DFT results

ordered Cd$_{0.5}$Zn$_{0.5}$S (space group P$\bar{4}$m2), interstitial H / DFT-HSE06 / transition level above valence band (+1/-1) 2.16 eV / transition level below conduction band (+1/-1) 0.38 eV